Computed values

Formula & Symmetry & Case & Method & Remark & Result & experiment \\
\hline
barium iron tantalate (Ba$_{2}$FeTaO$_{6}$) & P4/mmm & - & r²SCAN & doubtful: it includes the strain energy of another functional's geometry & ΔE$_{f}$ -2.92 eV per atom & - \\
ordered CsGeCl$_{1.5}$Br$_{1.5}$ & Cm & (001) in-plane biaxial strain of +2.4% & DFT-LDA & - & hole conductivity effective mass (directional harmonic mean) 0.060 mₑ; strain energy per atom 5.650 meV/atom; average of the two in-plane principal stresses (tension taken as positive) 1.270 GPa & - \\
Fe3Co4Ni2Si3 & P-3m1 & +2% biaxial strain in the (0001) plane, other dimensions held & MACE-MPA-0 (machine-learned potential) & - & strain energy per atom 13.36 meV/atom; average of the two in-plane principal stresses (tension taken as positive) 9.088 GPa & - \\
cubic δ-bismuth sesquioxide & - & - & DFT-LDA & - & computed band-gap energy 0.00 eV & Bi2O3 (P21/c): band gap 2.8 eV (approximate) \\